First-principles data

r2SCAN+rVV10 run on slab model of the monoclinic HfO₂ (111) surface (P21/c, free-standing, 5 cation layers), both surfaces substituted, each with 1 × (3 O → 2 N) per 49 Å² (remark: not checked against measurements) finished: mean interplanar spacing of cation planes 1 and 2 over both film surfaces, indexed from each surface inwards = 2.737 Å, mean interplanar spacing of cation planes 2 and 3 over both film surfaces, indexed from each surface inwards = 2.813 Å
r2SCAN+rVV10 run on free-standing (211) slab of antipolar orthorhombic (Pbca) ZrO₂ with 3 cation layers, indexed with a = 10.1 Å, b = 5.3 Å, c = 5.1 Å, no adsorbates (remark: not checked against measurements) finished: mean interplanar spacing of cation planes 1 and 2 over both film surfaces, indexed from each surface inwards = 2.971 Å
r2SCAN+rVV10 run on a free-standing (112) film of 8 cation layers cut from tetragonal (P42/nmc) Hf0.5Zr0.5O2, indexed on a 3.6 × 3.6 × 5.2 Å cell, Hf and Zr in alternate planes, with 1 × (O replaced by 2 F) on each face per 37 Å² cell (remark: not checked against measurements; the film left that phase as it relaxed, and what it became depends on the search) finished: mean interplanar spacing of cation planes 1 and 2 over both film surfaces, indexed from each surface inwards = 1.486 Å, mean interplanar spacing of cation planes 2 and 3 over both film surfaces, indexed from each surface inwards = 2.116 Å, mean interplanar spacing of cation planes 3 and 4 over both film surfaces, indexed from each surface inwards = 1.566 Å, mean interplanar spacing of cation planes 4 and 5 over both film surfaces, indexed from each surface inwards = 2.071 Å